At the r2SCAN+rVV10 level, C11H9BrO4 [P21] shows a mean electron effective mass of 6.50 m_e. According to DFT-r2SCAN, Hf<sub>4</sub>InAsN<sub>2</sub> [P-6m2, hexagonal] has a states at Fermi level with spin-orbit coupling of 0.32 per eV per atom. At the DFT-r2SCAN level, CuNi<sub>3</sub>Se<sub>6</sub> [R3, rhombohedral] shows a resistivity times mean free path along worst axis of 22.4 ×10⁻¹⁶ Ω m². According to DFT-r2SCAN, La2NbIr4Si3 [P-4m2] has a mean Bader charge (La) of 1.58 e, a mean Bader charge (Nb) of 1.20 e, a mean Bader charge (Ir) of -1.56 e and a mean Bader charge (Si) of 0.64 e. At the r2SCAN+rVV10 level, C9H12LiNO3 [P-1] shows a hole mass (at 11° from the normal to the ac plane) of 3.0 m_e and a hole mass (at 5° from a) of 19 m_e. According to DFT-r2SCAN, B2 Hf2 Ru5 Zn1 [P4/mbm, no. 127] has a mean interband ε2 from 800 to 2500 nm of 32. At the DFT-r2SCAN level, SrY<sub>2</sub>RhO<sub>6</sub> [P2<sub>1</sub>/c, monoclinic] shows a Neel temperature of 9.8 K, a mean field temperature of 16 K, a Curie Weiss temperature of -5.0 K, a magnon bandwidth of 11 meV, a fastest magnon speed of 5.4 km/s and a slowest magnon speed of 0.92 km/s. According to DFT-r2SCAN, Zr<sub>3</sub>Co<sub>7</sub>Ni<sub>2</sub> [R-3m, rhombohedral] has an electrons per atom (filled shells, Zr 4d) of 3.2, a band centre from the Fermi level (filled shells, Zr 4d) of -2.66 eV, an electrons per atom (filled shells, Co 3d) of 7.8, a band centre from the Fermi level (filled shells, Co 3d) of -2.58 eV, an electrons per atom (filled shells, Ni 3d) of 8.8 and a band centre from the Fermi level (filled shells, Ni 3d) of -2.10 eV.